Calculated properties

Task: estimate the r2SCAN+rVV10 shifted to the HSE06 gap result for Ba3In2P4 [C2/c, no. 15].
Answer: long-wavelength refractive index 2.92, electronic part of the relative permittivity (ε_el) 8.52, refractive index at a wavelength of 589 nm 3.57, optical anisotropy Δn in the long-wavelength limit 0.194, 589 nm birefringence 0.487 and E_onset (direct absorption, α = 1/μm) 2.09 eV

Q: What does r2SCAN+U shifted to the HSE06 gap give for Ca2GaMoO6 [P21/c, no. 14]?
A: The long-wavelength refractive index is 2.22, the electronic part of the relative permittivity (ε_el) is 4.95, the refractive index at a wavelength of 589 nm is 2.41, the optical anisotropy Δn in the long-wavelength limit is 0.069, the 589 nm birefringence is 0.169 and the E_onset (direct absorption, α = 1/μm) is 1.84 eV.

Task: estimate the r2SCAN+rVV10 shifted to the HSE06 gap result for Ba2CuAgAs2 [P-6m2, no. 187].
Answer: long-wavelength refractive index 3.36, electronic part of the relative permittivity (ε_el) 11.3, refractive index at a wavelength of 589 nm 4.14, optical anisotropy Δn in the long-wavelength limit 0.660, 589 nm birefringence 0.859 and E_onset (direct absorption, α = 1/μm) 0.84 eV

Q: What does r2SCAN+U shifted to the HSE06 gap give for Co7Sb2O12 [C2, no. 5]?
A: The long-wavelength refractive index is 2.01, the electronic part of the relative permittivity (ε_el) is 4.02, the refractive index at a wavelength of 589 nm is 2.06, the optical anisotropy Δn in the long-wavelength limit is 0.038, the 589 nm birefringence is 0.044 and the E_onset (direct absorption, α = 1/μm) is 3.39 eV.

Task: estimate the r2SCAN+rVV10 shifted to the HSE06 gap result for AgCdGaTe3 [Cm, no. 8].
Answer: long-wavelength refractive index 2.98, electronic part of the relative permittivity (ε_el) 8.86, refractive index at a wavelength of 589 nm 3.18, optical anisotropy Δn in the long-wavelength limit 0.043, 589 nm birefringence 0.153 and E_onset (direct absorption, α = 1/μm) 0.86 eV

Q: What does r2SCAN shifted to the HSE06 gap give for Na2CaZnAs2 [Pmc21, no. 26]?
A: The long-wavelength refractive index is 3.01, the electronic part of the relative permittivity (ε_el) is 9.09, the refractive index at a wavelength of 589 nm is 3.49, the optical anisotropy Δn in the long-wavelength limit is 0.096, the 589 nm birefringence is 0.229 and the E_onset (direct absorption, α = 1/μm) is 1.08 eV.

Task: estimate the r2SCAN+rVV10 shifted to the HSE06 gap result for MgZn2Br6·6H2O [Immm, no. 71].
Answer: long-wavelength refractive index 1.69, electronic part of the relative permittivity (ε_el) 2.85, refractive index at a wavelength of 589 nm 1.71, optical anisotropy Δn in the long-wavelength limit 0.026, 589 nm birefringence 0.026 and Abbe number (ν_d) 36

Task: estimate the r2SCAN+rVV10 shifted to the HSE06 gap result for Au2InAsSe4 [P1, no. 1].
Answer: long-wavelength refractive index 3.35, electronic part of the relative permittivity (ε_el) 11.2, refractive index at a wavelength of 589 nm 4.38, optical anisotropy Δn in the long-wavelength limit 0.506, 589 nm birefringence 0.957 and E_onset (direct absorption, α = 1/μm) 1.54 eV

Task: estimate the r2SCAN shifted to the HSE06 gap result for CsRbCeF6 [P-31c, no. 163].
Answer: long-wavelength refractive index 1.43, electronic part of the relative permittivity (ε_el) 2.05, refractive index at a wavelength of 589 nm 1.44, optical anisotropy Δn in the long-wavelength limit 0.025, 589 nm birefringence 0.026 and Abbe number (ν_d) 52

Task: estimate the r2SCAN shifted to the HSE06 gap result for SrCO3 [P21/m, no. 11].
Answer: long-wavelength refractive index 1.62, electronic part of the relative permittivity (ε_el) 2.63, refractive index at a wavelength of 589 nm 1.63, optical anisotropy Δn in the long-wavelength limit 0.167, 589 nm birefringence 0.175 and Abbe number (ν_d) 69
Experiment gives SrCO3 (Pnma) a refractive index of 1.61 (at 589 nm). Experiment gives SrCO3 (strontianite, Pnma) a size of the birefringence of 0.15 (single crystal, at 589 nm).

Task: estimate the r2SCAN+U shifted to the HSE06 gap result for GaZrMoO6 [P42nm, no. 102].
Answer: long-wavelength refractive index 2.35, electronic part of the relative permittivity (ε_el) 5.51, refractive index at a wavelength of 589 nm 2.51, optical anisotropy Δn in the long-wavelength limit 0.055, 589 nm birefringence 0.030 and E_onset (direct absorption, α = 1/μm) 2.34 eV

Q: What does r2SCAN+rVV10 shifted to the HSE06 gap give for ordered Sr0.5Ca0.5S [R-3m, no. 166]?
A: The long-wavelength refractive index is 2.10, the electronic part of the relative permittivity (ε_el) is 4.43, the refractive index at a wavelength of 589 nm is 2.18, the optical anisotropy Δn in the long-wavelength limit is 0.002, the 589 nm birefringence is 0.003 and the Abbe number (ν_d) is 19.

Q: What does r2SCAN shifted to the HSE06 gap give for K4CuSi2O7 [P-1, no. 2]?
A: The long-wavelength refractive index is 1.55, the electronic part of the relative permittivity (ε_el) is 2.41, the refractive index at a wavelength of 589 nm is 1.57, the optical anisotropy Δn in the long-wavelength limit is 0.091, the 589 nm birefringence is 0.105 and the Abbe number (ν_d) is 45.

Task: estimate the r2SCAN+rVV10 shifted to the HSE06 gap result for CH2HgN5 [P21/c, no. 14].
Answer: long-wavelength refractive index 1.91, electronic part of the relative permittivity (ε_el) 3.65, refractive index at a wavelength of 589 nm 1.96, optical anisotropy Δn in the long-wavelength limit 0.396, 589 nm birefringence 0.433 and Abbe number (ν_d) 25

Task: estimate the r2SCAN shifted to the HSE06 gap result for TlIO4 [I41/a, no. 88].
Answer: long-wavelength refractive index 2.00, electronic part of the relative permittivity (ε_el) 4.00, refractive index at a wavelength of 589 nm 2.10, optical anisotropy Δn in the long-wavelength limit 0.013, 589 nm birefringence 0.025 and Abbe number (ν_d) 12

Task: estimate the r2SCAN shifted to the HSE06 gap result for KMg4(PO4)3 [Pnnm, no. 58].
Answer: long-wavelength refractive index 1.56, electronic part of the relative permittivity (ε_el) 2.44, refractive index at a wavelength of 589 nm 1.57, optical anisotropy Δn in the long-wavelength limit 0.005, 589 nm birefringence 0.005 and Abbe number (ν_d) 86

Q: What does r2SCAN shifted to the HSE06 gap give for K3Mg2ZnF9 [P-3m1, no. 164]?
A: The long-wavelength refractive index is 1.43, the electronic part of the relative permittivity (ε_el) is 2.03, the refractive index at a wavelength of 589 nm is 1.43, the optical anisotropy Δn in the long-wavelength limit is 0.000, the 589 nm birefringence is 0.000 and the Abbe number (ν_d) is 120.

Task: estimate the r2SCAN+rVV10 shifted to the HSE06 gap result for C13H18N2O [P21, no. 4].
Answer: long-wavelength refractive index 1.67, electronic part of the relative permittivity (ε_el) 2.78, refractive index at a wavelength of 589 nm 1.70, optical anisotropy Δn in the long-wavelength limit 0.107, 589 nm birefringence 0.119 and Abbe number (ν_d) 35

Q: What does r2SCAN+U shifted to the HSE06 gap give for CaNi3(CO3)4 [R32]?
A: The long-wavelength refractive index is 1.76, the electronic part of the relative permittivity (ε_el) is 3.09, the refractive index at a wavelength of 589 nm is 1.78, the optical anisotropy Δn in the long-wavelength limit is 0.199, the 589 nm birefringence is 0.211 and the Abbe number (ν_d) is 48.

Q: What does r2SCAN shifted to the HSE06 gap give for Li4Ca3Ge2N6 [C2/m, no. 12]?
A: The long-wavelength refractive index is 2.17, the electronic part of the relative permittivity (ε_el) is 4.72, the refractive index at a wavelength of 589 nm is 2.25, the optical anisotropy Δn in the long-wavelength limit is 0.057, the 589 nm birefringence is 0.070 and the Abbe number (ν_d) is 21.

Task: estimate the r2SCAN+rVV10 shifted to the HSE06 gap result for RbNa2Ag3Sb2 [R-3m, no. 166].
Answer: long-wavelength refractive index 3.37, electronic part of the relative permittivity (ε_el) 11.4, refractive index at a wavelength of 589 nm 4.62, optical anisotropy Δn in the long-wavelength limit 0.007, 589 nm birefringence 1.037 and E_onset (direct absorption, α = 1/μm) 1.01 eV

Task: estimate the r2SCAN shifted to the HSE06 gap result for high-temperature cubic KClO4.
Answer: long-wavelength refractive index 1.50, electronic part of the relative permittivity (ε_el) 2.25, refractive index at a wavelength of 589 nm 1.51, Abbe number (ν_d) 75, E_onset (direct absorption, α = 1/μm) 8.82 eV and calculated E_onset − E_g 1.68 eV
In the lab, KClO4 (Pnma) shows a refractive index of 1.47 (at 589 nm).

Q: What does r2SCAN+U+rVV10 shifted to the HSE06 gap give for LiAgFeBr5 [C2/c, no. 15]?
A: The long-wavelength refractive index is 2.02, the electronic part of the relative permittivity (ε_el) is 4.06, the refractive index at a wavelength of 589 nm is 2.19, the optical anisotropy Δn in the long-wavelength limit is 0.093, the 589 nm birefringence is 0.142 and the E_onset (direct absorption, α = 1/μm) is 2.55 eV.

Q: What does r2SCAN+U shifted to the HSE06 gap give for Co3NbO8 [P1, no. 1]?
A: The long-wavelength refractive index is 2.69, the electronic part of the relative permittivity (ε_el) is 7.26, the refractive index at a wavelength of 589 nm is 3.07, the optical anisotropy Δn in the long-wavelength limit is 0.230, the 589 nm birefringence is 0.362 and the E_onset (direct absorption, α = 1/μm) is 2.32 eV.